formula	system	functional	remark	nuclear quadrupole coupling constant C_Q of ⁷¹Ga [MHz]
amorphous-phase InGaZnO4	Ga atom (bonded to 4 O at 1.81 to 1.92 Å), quenched sample no. 6, free of defects	HSE06 on r²SCAN geometries	such values missed their lab check; a learned potential made the glass	19.8